With PBEsol, we obtain for the (010) facet of orthorhombic Cs₂PdBi₂ in Cmcm (d_slab = 22.7 Å) an electron affinity (EA) of 2.08 eV.
With rev-vdW-DF2, we obtain for PdPt2NiS8 in C2/m an average DOS within approximately ±0.4 eV of the Fermi level of 0.198 states/eV per atom and a formation energy referenced to the R3̄m phases of Pt₃NiS₈ and Pd₃NiS₈ of -0.271 meV per atom.
Calculations on trigonal SnW₃Se₈ in P3̄m1 with LDA+SOC (remark: doubtful: it includes the strain energy of another functional's geometry) yield a formation enthalpy of -0.18 eV atom⁻¹.
With HSE06, we obtain for hexagonal Cd₂ZnS₃ in P6₃mc an average volume per atom of 23.6 A^3/atom.